Computed values

Q: What does CCSD(T) with measured sublimation enthalpies give for the reaction Ir(EtCp)(chd)(g) + 69/2 O3(g) → Ir(s) + 13 CO2(g) + 69/2 O2(g) + 17/2 H2O(g) (chd: 1,3-cyclohexadiene)?
A: The Δ$_{r}$H(298 K) is -127.84 eV.

Q: What does ωB97M-V with measured sublimation enthalpies give for the reaction Ru(PhEt)(chd)(g) + 8 O2(g) → Ru(s) + C6H6(g) + 8 CO2(g) + 6 H2(g) (PhEt: ethylbenzene, chd: 1,3-cyclohexadiene) (remark: this method missed its lab check)?
A: The Δ$_{r}$H(298 K) is -33.32 eV.

Task: estimate the CCSD(T) with measured sublimation enthalpies and rev-vdW-DF2's formation energy of the solid result for the reaction 2 Ni(CH2CHCH2)Cp(g) + SiCl4(g) + 4 H2(g) → Ni2Si(s) + 2 CpH(g) + 2 CH3CHCH2(g) + 4 HCl(g).
Answer: Δ$_{r}$H(298 K) 0.25 eV

Task: estimate the ωB97M-V with measured sublimation enthalpies result for the reaction Mo(acac)3(g) + 9 H2O(g) → Mo(s) + 15 CO(g) + 39/2 H2(g) (acac: acetylacetonate) (remark: this method missed its lab check).
Answer: Δ$_{r}$H(298 K) 18.43 eV

Q: What does ωB97M(2) with measured sublimation enthalpies give for the reaction Rh(C2H4)2(acac)(g) + 23/4 O2(g) → Rh(s) + 2 C2H4(g) + 5 CO2(g) + 7/2 H2O(g) (acac: acetylacetonate) (remark: the same calculation in ωB97M-V missed its lab check)?
A: The Δ$_{r}$H(298 K) is -24.78 eV.

Task: estimate the ωB97M(2) with measured sublimation enthalpies and rev-vdW-DF2's formation energy of the solid result for the reaction 2 Ni(acac)2(g) + 7 Al(CH3)3(g) + 4 H2(g) → Ni2Al3(s) + 4 AlH2(acac)(g) + 21 CH3(g) (acac: acetylacetonate) (remark: the same calculation in ωB97M-V missed its lab check).
Answer: Δ$_{r}$H(298 K) 28.89 eV

Task: estimate the ωB97M-V with measured sublimation enthalpies and rev-vdW-DF2's formation energy of the solid result for the reaction Ta(N(CH3)2)5(g) + 49/2 SiH2Cl2(g) → TaSi2(s) + 4 SiHCl3(g) + 37/2 SiCl2(g) + 10 H2(g) + 10 CH4(g) + 5 NH3(g) (remark: this method missed its lab check).
Answer: Δ$_{r}$H(298 K) 16.38 eV

Q: What does ωB97M-V with measured sublimation enthalpies and rev-vdW-DF2's formation energy of the solid give for the reaction AlH3(N(CH3)3)(g) + 1/2 [RhCl3]2(g) → RhAl(s) + N(CH3)3(g) + 3 HCl(g) (remark: this method missed its lab check)?
A: The Δ$_{r}$H(298 K) is -4.55 eV.

Q: What does ωB97M-V with measured sublimation enthalpies and rev-vdW-DF2's formation energy of the solid give for the reaction NbCp(CO)4(g) + 2 SiCl4(g) + 29/6 H2(g) → NbSi2(s) + 5/3 CH3CCH(g) + 4 CO(g) + 8 HCl(g) (remark: this method missed its lab check)?
A: The Δ$_{r}$H(298 K) is 8.21 eV.

Task: estimate the ωB97M(2) with measured sublimation enthalpies and rev-vdW-DF2's formation energy of the solid result for the reaction Ta((CH3)3CN)(N(CH3)2)3(g) + 9/2 [AlH(CH3)2]2(g) → Al3Ta(s) + 6 Al(CH3)3(g) + (CH3)3CNH2(g) + 3 CH3NCH2(g) + 5 H2(g) (remark: the same calculation in ωB97M-V missed its lab check).
Answer: Δ$_{r}$H(298 K) 5.85 eV

Q: What does ωB97M-V with measured sublimation enthalpies and rev-vdW-DF2's formation energy of the solid give for the reaction Ni(CH2CHCH2)Cp(g) + Si2H6(g) → NiSi2(s) + CpH(g) + CH3CHCH2(g) + 2 H2(g) (remark: this method missed its lab check)?
A: The Δ$_{r}$H(298 K) is -3.11 eV.

Q: What does ωB97M-V with measured sublimation enthalpies and rev-vdW-DF2's formation energy of the solid give for the reaction CoH(PF3)4(g) + SiCl4(g) + 3/2 H2(g) → CoSi(s) + 4 PF3(g) + 4 HCl(g) (remark: this method missed its lab check)?
A: The Δ$_{r}$H(298 K) is 2.65 eV.

Q: What does ωB97M(2) with measured sublimation enthalpies and rev-vdW-DF2's formation energy of the solid give for the reaction CoCp(CO)2(g) + 2 SiH3CH3(g) → CoSi2(s) + 7/2 C2H2(g) + 2 CO(g) + 5 H2(g) (remark: the same calculation in ωB97M-V missed its lab check)?
A: The Δ$_{r}$H(298 K) is 9.55 eV.

Q: What does ωB97M(2) with measured sublimation enthalpies and rev-vdW-DF2's formation energy of the solid give for the reaction Ni(iPr-dad)2(g) + 1/2 Si2Cl6(g) + 3/2 H2(g) → NiSi(s) + 4 CH3C(CH2)NH2(g) + 2 C2H2(g) + 3 HCl(g) (iPr-dad: 1,4-diisopropyl-1,4-diazabutadiene) (remark: the same calculation in ωB97M-V missed its lab check)?
A: The Δ$_{r}$H(298 K) is 6.63 eV.

Task: estimate the CCSD(T) with measured sublimation enthalpies and rev-vdW-DF2's formation energy of the solid result for the reaction Ti(N(CH3)2)2Cl2(g) + 2 SiH3CH3(g) → TiSi2(s) + 2 CH3NCH2(g) + 2 H2(g) + 2 CH4(g) + 2 HCl(g).
Answer: Δ$_{r}$H(298 K) 2.99 eV

Q: What does CCSD(T) with measured sublimation enthalpies and rev-vdW-DF2's formation energy of the solid give for the reaction Ti(N(CH3)2)3Cp(g) + 3 Al(C2H5)3(g) → Al3Ti(s) + 3 CH3NCH2(g) + 23/2 C2H4(g) + 7/2 H2(g)?
A: The Δ$_{r}$H(298 K) is 10.72 eV.

Q: What does ωB97M-V with measured sublimation enthalpies and rev-vdW-DF2's formation energy of the solid give for the reaction 5/2 [Al(N(CH3)2)3]2(g) + TiF4(g) → TiAl(s) + 4 AlF(g) + 15/2 HN(CH3)2(g) + 15/2 CH3NCH2(g) (remark: this method missed its lab check)?
A: The Δ$_{r}$H(298 K) is 22.40 eV.

Task: estimate the ωB97M(2) with measured sublimation enthalpies and rev-vdW-DF2's formation energy of the solid result for the reaction Co(iPr-amd)2(g) + Al(CH3)3(g) → CoAl(s) + 2 CH3CN(g) + 13/2 C2H4(g) + 2 HCN(g) + 9/2 H2(g) (iPr-amd: N,N'-diisopropylacetamidinate) (remark: the same calculation in ωB97M-V missed its lab check).
Answer: Δ$_{r}$H(298 K) 9.10 eV

Task: estimate the ωB97M(2) with measured sublimation enthalpies and rev-vdW-DF2's formation energy of the solid result for the reaction MoH2Cp2(g) + 2 SiH2I2(g) → MoSi2(s) + CpH(g) + 5/2 C2H2(g) + 5/2 H2(g) + 4 I(g) (remark: the same calculation in ωB97M-V missed its lab check).
Answer: Δ$_{r}$H(298 K) 10.25 eV

Q: What does ωB97M-V with measured sublimation enthalpies and rev-vdW-DF2's formation energy of the solid give for the reaction WOF4(g) + 5/3 Si3H8(g) → WSi2(s) + 2 SiF2(g) + SiO(g) + 20/3 H2(g) (remark: this method missed its lab check)?
A: The Δ$_{r}$H(298 K) is -1.70 eV.